First-principles data

Compound & Symmetry & Functional & Volume [Å³/atom] \\
\hline
Pb6HgSe3Te4 & R3m & MACE-MPA-0 (machine-learned potential) & 43 \\